Simulation summary

formula	space group	case	theory	result
CaBi2O6	P-31m	-	G0W0@r²SCAN (with r²SCAN's spin-orbit coupling added)	calculated lowest direct energy gap at the G0W0 level including spin–orbit interaction 3.14 eV; calculated G0W0+SOC direct–fundamental gap difference 0.21 eV
Ti25Mo5N29	P4/m	-	PBEsol	magnetic moment 0.00 μ_B/atom
tetragonal Ta2Sc7N11	P4/mmm	-	r²SCAN+rVV10	enthalpy of formation -1.82 eV per atom
tetragonal Sn5Ni2	I4/m	(110) slab	the study of adsorption in HSE06+D4 (starting from r²SCAN's structures)	E_ads(H) from HSE06+D4 0.08 eV
monoclinic TaLaO4	P2/c	-	HSE06	calculated direct band gap 5.81 eV
Zn15SnS16	I-43m	-	r²SCANh	calculated VBM–CBM gap 1.99 eV
rhombohedral TlScB	R-3m	-	r2SCAN	ρ 8.49 g/cm3; energy above the convex hull of competing phases 87 meV atom⁻¹; crystal binding energy relative to isolated atoms 4.58 eV per atom; DOS(E_F) 0.52 per eV per atom
LiCdTeCl	I212121	-	r²SCAN+rVV10	calculated direct band gap 2.59 eV